crystal  space group  functional  formation energy [eV per atom]
VCo2GeSi2  P4/mmm, tetragonal  r2SCAN meta-GGA  -0.16